First-principles data

At the LAK on r²SCAN geometries level, an O atom (bonded to 1 In and 3 Zn; 3.17 Å from the defect) at an O vacancy with one H 2.4 Å away (charge -1; as H on metal; the missing O was bonded to 1 In and 3 Zn; the metals nearest to the vacant site are In at 1.7 Å, Zn at 1.8 Å, Zn at 2.0 Å, Zn at 2.3 Å and In at 3.3 Å) in a-In-Zn-O (cation ratio In:Zn = 1:3) (remark: such values missed their lab check; a learned potential made the glass; it may ionize in a larger cell; metals trap two of the electrons, and in HSE06 such forms are almost never as stable as charge +1) shows an electric quadrupole coupling constant C_Q of the O-17 nucleus of -2.38 MHz.
According to LAK on r²SCAN geometries, an O atom (neighbours Ga at 1.86 Å (which has 4 O), In at 2.09 Å (5 O), In at 2.22 Å (5 O); 2.57 Å from the defect) at an O vacancy (charge 0; the missing O was bonded to 3 In and 1 Ga; nearest metals Ga at 1.6 Å, In at 2.0 Å, In at 2.3 Å, In at 2.7 Å and Ga at 3.4 Å) in amorphous In-Ga oxide (In:Ga = 3:1) (remark: such values missed their lab check; a learned potential made the glass; it may ionize in a larger cell) has an electric quadrupole coupling constant C_Q of the O-17 nucleus of 4.77 MHz and a quadrupolar asymmetry of 0.51.
At the LAK on r²SCAN geometries level, an O atom (bonded to 4 Zn; 2.90 Å from the defect) at an O vacancy (charge +2; the missing O was bonded to 1 In, 1 Ga and 1 Zn; nearest metals Zn at 1.9 Å, In at 2.2 Å, Zn at 2.5 Å, Ga at 3.1 Å and Zn at 3.4 Å) in amorphous InGaZnO4 cooled from the melt at 270 K/ps (remark: such values missed their lab check; a learned potential made the glass; includes a lasting rearrangement of the glass) shows an electric quadrupole coupling constant C_Q of the O-17 nucleus of 2.31 MHz.
At the HSE06 on r²SCAN geometries level, an O atom (of a hydroxyl; neighbours Zn at 2.07 Å (which has 4 O), Zn at 2.07 Å (4 O), In at 2.26 Å (6 O); H at 0.967 Å; 0.97 Å from the defect) at an O vacancy holding two H (charge +2; as one H on metal and a hydroxyl; the missing O was bonded to 4 In; nearest metals In at 2.1 Å, In at 2.3 Å, In at 2.3 Å, In at 2.6 Å and Ga at 3.5 Å) in amorphous In-Ga-Zn oxide (In:Ga:Zn = 3:1:2) (remark: such values missed their lab check; a learned potential made the glass) shows an electric quadrupole coupling constant C_Q of the O-17 nucleus of -6.46 MHz and a quadrupolar asymmetry of 0.47.
At the r2SCAN level, an O atom (bonded to 3 In and 1 Zn; 2.75 Å from the defect) at an O vacancy (charge +2; the missing O was bonded to 2 In and 1 Ga; nearest metals In at 2.0 Å, In at 2.3 Å, Ga at 2.5 Å, In at 3.1 Å and In at 3.4 Å) in amorphous indium gallium zinc oxide with an atomic ratio of In:Ga:Zn = 2:1:1 (remark: such values missed their lab check; a learned potential made the glass; includes a lasting rearrangement of the glass) shows an electric quadrupole coupling constant C_Q of the O-17 nucleus of -1.69 MHz and a quadrupolar asymmetry of 0.78.
At the r²SCAN with semicore states level, an O atom (bonded to 1 In, 1 Ga and 2 Zn at 1.94 to 2.19 Å) in amorphous indium gallium zinc oxide with an atomic ratio of In:Ga:Zn = 1:3:2 (no defects, quench #6) (remark: such values missed their lab check; a learned potential made the glass) shows an electric quadrupole coupling constant C_Q of the O-17 nucleus of 1.71 MHz.
According to r2SCAN, an O atom (bonded to 3 In; 3.54 Å from the defect) at interstitial H (charge -1; as a hydroxyl; nearest metals Zn at 2.6 Å, In at 2.6 Å, Ga at 2.6 Å, Zn at 2.6 Å and Ga at 2.7 Å) in amorphous indium gallium zinc oxide with an atomic ratio of In:Ga:Zn = 5:1:3 (remark: such values missed their lab check; a learned potential made the glass; it may ionize in a larger cell; metals trap two of the electrons, and in HSE06 such forms are almost never as stable as charge +1; includes a lasting rearrangement of the glass) has an electric quadrupole coupling constant C_Q of the O-17 nucleus of 4.61 MHz and a quadrupolar asymmetry of 0.23.
According to LAK on r²SCAN geometries, an O atom (bonded to 2 In and 1 Zn at 1.86 to 2.09 Å) in a-In-Zn-O (cation ratio In:Zn = 2:1) (no defects, quench #6) (remark: such values missed their lab check; a learned potential made the glass) has an electric quadrupole coupling constant C_Q of the O-17 nucleus of 3.63 MHz.
At the r2SCAN level, an O atom (bonded to 1 In, 2 Ga and 1 Zn; 3.44 Å from the defect) at interstitial H (charge -1; as H on metal; nearest metals Zn at 1.6 Å, Ga at 1.7 Å, Ga at 3.2 Å, Ga at 3.5 Å and Zn at 3.6 Å) in amorphous indium gallium zinc oxide with an atomic ratio of In:Ga:Zn = 2:3:1 (remark: such values missed their lab check; a learned potential made the glass; usually not the lowest form at this charge) shows an electric quadrupole coupling constant C_Q of the O-17 nucleus of 4.95 MHz and a quadrupolar asymmetry of 0.46.
According to r²SCAN with semicore states, an O atom (bonded to 2 In and 1 Ga at 1.83 to 2.12 Å) in amorphous In-Ga-Zn oxide (In:Ga:Zn = 4:1:1) (defect-free, quenched sample 6) (remark: such values missed their lab check; a learned potential made the glass) has an electric quadrupole coupling constant C_Q of the O-17 nucleus of 6.26 MHz.
At the r²SCAN with semicore states level, an O atom (bonded to 1 In and 2 Ga at 1.87 to 2.14 Å) in a-In-Ga-O (cation ratio In:Ga = 1:2) (no defects, quench #7) (remark: such values missed their lab check; a learned potential made the glass) shows an electric quadrupole coupling constant C_Q of the O-17 nucleus of 5.67 MHz.
At the r2SCAN level, an O atom (bonded to 2 Ga and 1 Zn; 3.71 Å from the defect) at an O vacancy holding two H (charge +2; as one H on metal and a hydroxyl; the missing O was bonded to 1 In, 1 Ga and 1 Zn; nearest metals Ga at 2.0 Å, In at 2.2 Å, Zn at 2.2 Å, Ga at 3.2 Å and Ga at 3.8 Å) in amorphous In-Ga-Zn oxide (In:Ga:Zn = 1:4:1) (remark: such values missed their lab check; a learned potential made the glass) shows an electric quadrupole coupling constant C_Q of the O-17 nucleus of 5.22 MHz and a quadrupolar asymmetry of 0.56.